{"compound": "WC-type ruthenium monoboride", "system": "Pt atom occupying a Ru lattice site, 1 in 18", "method": "DFT (r2SCAN)", "unit-cell parameter a [Å]": 2.876, "length of lattice vector c [Å]": 2.833, "average bond length at the dopant site (6 nearest neighbors) [Å]": 2.241, "relative change in volume per atom [%]": 0.692}
{"compound": "Ni2Si", "space_group": "Pmmn", "system": "(010) surface, 5.6 Å film", "method": "HSEsol", "density of states within about 0.2 eV of the Fermi energy [states/eV per atom]": 0.318}
{"compound": "Mg2Pd3Sc3", "space_group": "P6_3/mcm", "system": "Ti atom occupying a Sc lattice site, 1 in 12", "method": "DFT (r2SCAN)", "density of states within about 0.4 eV of the Fermi energy [states/eV per atom]": 0.725}
{"compound": "As3CuGe2 (100) surface", "space_group": "Imm2", "system": "5.9 Å film", "method": "DFT (PBEsol)", "density of states within about 0.2 eV of the Fermi energy [states/eV per atom]": 0.411}
{"compound": "FLaO3Se (010) surface", "space_group": "P2_1/m", "system": "7.4 Å film", "method": "HSE12s", "remark": "doubtful: it includes the strain energy of another functional's geometry", "specific surface energy [J m⁻²]": 0.4}
{"compound": "Sr2ZrSnO6", "space_group": "P21/c", "system": "(010) surface, 11.5 Å film", "method": "SevenNet-l3i5+D3(BJ) (machine-learned potential)", "specific surface energy [J m⁻²]": 1.5}
{"compound": "Fe2NiPt", "space_group": "P4/mmm", "method": "RPA@PBEsol", "remark": "doubtful: it includes the strain energy of another functional's geometry", "FePt–FeNi mixing energy (P4/mmm endmembers as reference) [meV per atom]": -23.86}
{"compound": "Al2Ca6GaIr6", "space_group": "Immm", "method": "DFT (r2SCAN)", "mass density [g/cm³]": 8.203, "average nearest-neighbour interatomic distance [Å]": 2.713, "unit-cell parameter a [Å]": 5.705, "b lattice parameter [Å]": 9.020, "length of lattice vector c [Å]": 11.94, "average distance d_avg from Ga to the 4 nearest atoms [Å]": 2.540}
{"compound": "Hf2NbPd9", "space_group": "P4/mmm", "system": "neutral antisite Nb on the Pd sublattice (site 2 of 4), 24-atom cell, from the pure elements", "method": "DFT (r2SCAN)", "formation enthalpy [eV]": 1.9}
{"compound": "Co3Ir3MoW", "space_group": "P-6m2", "system": "neutral Ir vacancy defect, 24-atom cell", "method": "DFT (PBEsol)", "mean radial shift ⟨Δr⟩ of the defect's first neighbours (negative if inward) [Å]": -0.040, "largest displacement of a host atom [Å]": 0.107}
{"compound": "La2YNi2B2N3", "space_group": "I4/mmm", "system": "(100) surface, 3.6 Å film", "method": "DFT (r2SCAN)", "average nearest-neighbour interatomic distance [Å]": 1.898, "vertical distance between the film's topmost and bottommost nuclei [Å]": 1.974, "minimum atomic pair distance r_min [Å]": 1.424}
{"compound": "CSi3Sn2", "space_group": "Cm", "method": "MS1", "density of states within about 0.2 eV of the Fermi energy [states/eV per atom]": 0.040}
{"compound": "Ba3Nb2O9Sr", "space_group": "P-3m1", "method": "DFT (PBEsol)", "G_Hill [GPa]": 51.88, "isotropic Young's modulus in the Voigt–Reuss–Hill (VRH) scheme [GPa]": 131.7, "C11 [GPa]": 197.3, "C12 [GPa]": 69.85, "C13 [GPa]": 64.29, "C33 [GPa]": 105.7}
{"compound": "In2Pd7Sr3", "space_group": "R-3m", "system": "Na atom occupying a Sr lattice site (20-fold site), 1 in 12", "method": "hybrid DFT (HSE06)", "substitutional energy [eV]": 0.6}
{"compound": "Co2IrNb", "space_group": "P4/mmm", "system": "Fe atom occupying a Co lattice site, 1 in 16", "method": "DFT (PBEsol)", "density of states within about 0.4 eV of the Fermi energy [states/eV per atom]": 0.895, "spin polarization near the Fermi level [%]": -1.58, "highest spin moment of any atom [μB]": 0.860}
{"compound": "Co3Nb4Ni5", "space_group": "Amm2", "method": "DFT (PBEsol)", "magnetic moment per atom [μB/atom]": 0.1}